[rev-vdW-DF2] adsorbate-free Co(0001) surface, ordered monolayer of the alkyne C8H6 (R-C≡CH → RCC* + ½ H2, R = phenyl), 2-molecule cell, 3.81 molecules/nm² (remark: this kind of calculation missed its lab check): ML thickness (top atom of uncoated substrate to top atom of film, leaving out H) = 5.3 Å
[rev-vdW-DF2] adsorbate-free rutile-type TiO2(110), ordered monolayer of the thiol C6HF5S (R-SH → RS* + H*, R = pentafluorophenyl, H* on a surface anion), 2-molecule cell, 3.49 molecules/nm² (remark: this kind of calculation missed its lab check; sensitive to the slab's thickness; not every molecule is bonded to the surface; protons moved, so the layer isn't quite the equation's product): ML thickness (top atom of uncoated substrate to top atom of film, leaving out H) = 6.4 Å
[rev-vdW-DF2] bare ZrN(100), ordered monolayer of the thiol C6H6S (R-SH → RS* + ½ H2, R = phenyl), 3.18 molecules per nm², 1 per cell (remark: this kind of calculation missed its lab check): ML thickness (top atom of uncoated substrate to top atom of film, leaving out H) = 4.6 Å
[rev-vdW-DF2] bare α-Al2O3(1-102), ordered monolayer of the phosphonic acid C12H27O3P (R-PO(OH)2 → RPO3H* + H*, R = dodecyl, H* on a surface anion), 4.11 molecules per nm², 1 per cell (remark: this kind of calculation missed its lab check): ML thickness (top atom of uncoated substrate to top atom of film, leaving out H) = 13.6 Å